p(2×2)-O/Ir(111) (0.25 ML, fcc hollow), surface Ir atom (bonded to 9 Ir, and to Cl of the adsorbate; 1.2 Å below the adsorbate-free surface's top heavy atom) beside intact adsorbed AlMeCl2, coverage 0.98 × 10¹⁴ cm⁻² / r²SCAN+rVV10 (remark: at best metastable, as a reacted form is lower) / shortest bond length Ir-Ir 2.71 Å / longest bond length Ir-Ir 2.74 Å / bond length Ir-Cl (to the adsorbate) 2.43 Å